Computed values

molybdenum mononitride in P3m1, No. 156, Zn incorporated on the Mo sublattice, substitution level 1/18 | PBEsol | N(E) within ~0.4 eV of EF: 0.497 states/eV per atom